{"formula": "gas-phase ion-pair formation e⁻ + SiHMeCl → SiHCl⁻ + CH3⁺ + e⁻", "xc": "PBE0-D3(BJ)//ωB97X-D3(BJ)", "remark": "not checked against measurements", "thermochemical threshold energy at 0 K [eV]": 11.32}
{"formula": "gas-phase dissociative electron attachment e⁻ + TaCl3(OMe) → TaCl3⁻ + OCH3", "xc": "r²SCAN-D4//ωB97X-D3(BJ)", "remark": "not checked against measurements; a ground state's spin is unsure", "thermochemical threshold energy at 0 K [eV]": 3.14}
{"formula": "the gas-phase dissociative electron attachment e⁻ + MoO2Cl(OH) → MoO2Cl⁻ + OH", "xc": "PBE0-D3(BJ)//ωB97X-D3(BJ)", "remark": "not checked against measurements; a ground state's spin is unsure", "thermochemical threshold energy at 0 K [eV]": 2.04}
{"formula": "electron-attachment-induced CO loss from gas-phase RuBr2(CO)3 giving RuBr2(CO)2⁻", "xc": "B2GP-PLYP-D3(BJ)//ωB97X-D3(BJ)", "remark": "not checked against measurements", "thermochemical threshold energy at 0 K [eV]": -1.84}
{"formula": "gas-phase dissociative electron attachment e⁻ + CoCp(CO)(PH3) → CoCp(PH3)⁻ + CO", "xc": "ωB97M-V//ωB97X-D3(BJ)", "remark": "not checked against measurements; the double hybrid and the other functionals disagree", "thermochemical threshold energy at 0 K [eV]": 1.02}
{"formula": "gas-phase DEA reaction PFBr2 + e⁻ → PFBr⁻ + Br", "xc": "ωB97M-V//ωB97X-D3(BJ)", "remark": "not checked against measurements", "thermochemical threshold energy at 0 K [eV]": 1.38}
{"formula": "the gas-phase dissociative electron attachment e⁻ + Ga(iPr) → Ga + iPr⁻", "xc": "ωB97M-V//ωB97X-D3(BJ)", "remark": "not checked against measurements", "thermochemical threshold energy at 0 K [eV]": 2.50}
{"formula": "gas-phase DEA reaction IrClBr + e⁻ → IrBr⁻ + Cl", "xc": "r²SCAN-D4//ωB97X-D3(BJ)", "remark": "not checked against measurements; a ground state's spin is unsure", "thermochemical threshold energy at 0 K [eV]": 2.14}
{"formula": "gas-phase ion-pair formation e⁻ + AlMe2(OCH2CF3) → AlMe2⁺ + OCH2CF3⁻ + e⁻", "xc": "ωB97M-V//ωB97X-D3(BJ)", "remark": "not checked against measurements", "thermochemical threshold energy at 0 K [eV]": 8.80}
{"formula": "gas-phase dissociative ionization e⁻ + InMe2(SMe) → InMe2 + SMe⁺ + 2 e⁻", "xc": "B2GP-PLYP-D3(BJ)//ωB97X-D3(BJ)", "remark": "not checked against measurements", "thermochemical threshold energy at 0 K [eV]": 12.26}
{"formula": "gas-phase dissociative ionization e⁻ + iPr-amd → CH3CNCH(CH3)2 + NiPr⁺ (rearranged) + 2 e⁻", "case": "parent molecule: the neutral radical of the N,N'-diisopropylacetamidinato ligand", "xc": "ωB97M-V//ωB97X-D3(BJ)", "remark": "not checked against measurements", "thermochemical threshold energy at 0 K [eV]": 9.88}
{"formula": "gas-phase ion-pair formation e⁻ + Ru(CO)3(NCMe) → Ru(CO)3⁻ + MeCN⁺ + e⁻", "case": "NCMe: acetonitrile", "xc": "PBE0-D3(BJ)//ωB97X-D3(BJ)", "remark": "not checked against measurements", "thermochemical threshold energy at 0 K [eV]": 11.44}
{"formula": "electron-impact ion-pair formation from gas-phase CuCl(N2) producing CuCl⁻ and N2⁺", "xc": "B2GP-PLYP-D3(BJ)//ωB97X-D3(BJ)", "remark": "not checked against measurements", "thermochemical threshold energy at 0 K [eV]": 15.41}
{"formula": "gas-phase ion-pair dissociation e⁻ + TeCl4 → TeCl3⁺ + Cl⁻ + e⁻", "xc": "B2GP-PLYP-D3(BJ)//ωB97X-D3(BJ)", "remark": "not checked against measurements", "thermochemical threshold energy at 0 K [eV]": 6.71}
{"formula": "ZrCl(g) + e⁻ → Zr⁻(g) + Cl(g)", "xc": "CCSD(T)//ωB97X-D3(BJ)", "remark": "not checked against measurements; a ground state's spin is unsure; an atom's spin-orbit lowering may be too small", "thermochemical threshold energy at 0 K [eV]": 4.17}
{"formula": "gas-phase dissociative electron attachment e⁻ + Al(CH2tBu)Cl2 → Al(CH2tBu)Cl + Cl⁻", "xc": "B2GP-PLYP-D3(BJ)//ωB97X-D3(BJ)", "remark": "not checked against measurements", "thermochemical threshold energy at 0 K [eV]": 1.51}
{"formula": "gas-phase ion-pair formation e⁻ + Ti(NMe2)(OH)3 → Ti(OH)3⁺ + NMe2⁻ + e⁻", "xc": "r²SCAN-D4//ωB97X-D3(BJ)", "remark": "not checked against measurements", "thermochemical threshold energy at 0 K [eV]": 9.81}
{"formula": "process e⁻ + SbO(OH)2 → SbO(OH) + OH⁻ (dissociative attachment, gas phase)", "xc": "B2GP-PLYP-D3(BJ)//ωB97X-D3(BJ)", "remark": "not checked against measurements", "thermochemical threshold energy at 0 K [eV]": -0.06}
{"formula": "the gas-phase dissociative ionization e⁻ + TaO(OMe) → TaO + OCH3⁺ (rearranged) + 2 e⁻", "xc": "r²SCAN-D4//ωB97X-D3(BJ)", "remark": "not checked against measurements", "thermochemical threshold energy at 0 K [eV]": 12.07}
{"formula": "gas-phase dissociative ionization e⁻ + TiCp(OH)3 → TiCp(OH)2 + OH⁺ + 2 e⁻", "xc": "r²SCAN-D4//ωB97X-D3(BJ)", "remark": "not checked against measurements", "thermochemical threshold energy at 0 K [eV]": 17.16}
{"formula": "gas-phase dissociative ionization e⁻ + SnMe3(NEt2) → SnMe3⁺ + NEt2 + 2 e⁻", "xc": "r²SCAN-D4//ωB97X-D3(BJ)", "remark": "not checked against measurements", "thermochemical threshold energy at 0 K [eV]": 8.79}
{"formula": "the gas-phase dissociative ionization e⁻ + NbF2Cl3 → NbFCl3⁺ + F + 2 e⁻", "xc": "PBE0-D3(BJ)//ωB97X-D3(BJ)", "remark": "not checked against measurements", "thermochemical threshold energy at 0 K [eV]": 12.50}
{"formula": "gas-phase dissociative ionization e⁻ + Ru(chd)(CO) → Ru(chd)⁺ + CO + 2 e⁻", "case": "chd: 1,3-cyclohexadiene", "xc": "PBE0-D3(BJ)//ωB97X-D3(BJ)", "remark": "not checked against measurements", "thermochemical threshold energy at 0 K [eV]": 8.50}
{"formula": "gas-phase dissociative ionization e⁻ + GaMe(NH3) → GaMe⁺ + NH3 + 2 e⁻", "xc": "r²SCAN-D4//ωB97X-D3(BJ)", "remark": "not checked against measurements", "thermochemical threshold energy at 0 K [eV]": 8.08}
{"formula": "the gas-phase ion-pair formation e⁻ + WF6(NMe3) → WF6⁻ + NMe3⁺ + e⁻", "xc": "r²SCAN-D4//ωB97X-D3(BJ)", "remark": "not checked against measurements", "thermochemical threshold energy at 0 K [eV]": 5.28}
{"formula": "gas-phase OH⁺ formation via e⁻ + PdO(OH) → PdO + OH⁺ + 2e⁻", "xc": "B2GP-PLYP-D3(BJ)//ωB97X-D3(BJ)", "remark": "not checked against measurements", "thermochemical threshold energy at 0 K [eV]": 15.62}
{"formula": "gas-phase DI channel e⁻ + NI2 → 2e⁻ + NI⁺ + I", "xc": "PBE0-D3(BJ)//ωB97X-D3(BJ)", "remark": "not checked against measurements", "thermochemical threshold energy at 0 K [eV]": 11.21}
{"formula": "gas-phase ion-pair formation e⁻ + RuCpH → RuH⁺ + Cp⁻ + e⁻", "xc": "PBE0-D3(BJ)//ωB97X-D3(BJ)", "remark": "not checked against measurements; a ground state's spin is unsure", "thermochemical threshold energy at 0 K [eV]": 10.13}
{"formula": "gas-phase dissociative ionization e⁻ + InMeF → InF + CH3⁺ + 2 e⁻", "xc": "ωB97M-V//ωB97X-D3(BJ)", "remark": "not checked against measurements", "thermochemical threshold energy at 0 K [eV]": 10.25}
{"formula": "gas-phase DI channel e⁻ + YOF → 2e⁻ + YO⁺ + F", "xc": "CCSD(T)//ωB97X-D3(BJ)", "remark": "not checked against measurements", "thermochemical threshold energy at 0 K [eV]": 11.99}
{"formula": "the gas-phase ion-pair formation e⁻ + SiH(OSiH3) → Si(OSiH3)⁺ + H⁻ + e⁻", "xc": "PBE0-D3(BJ)//ωB97X-D3(BJ)", "remark": "not checked against measurements", "thermochemical threshold energy at 0 K [eV]": 8.77}
{"formula": "the gas-phase dissociative ionization e⁻ + GaF2 → GaF + F⁺ + 2 e⁻", "xc": "r²SCAN-D4//ωB97X-D3(BJ)", "remark": "not checked against measurements", "thermochemical threshold energy at 0 K [eV]": 20.62}